First-principles data

We ran LDA on the (10-10) face of Co2NiSi6 (cobalt nickel silicide) in P-3m1, no. 164 (d_slab = 9.8 Å) and found that its calculated band gap is 0.00 eV.

We ran HSE06 on the (001) surface of MnWO4 in P2/c (5.0 Å film) and found that its calculated band gap is 4.06 eV.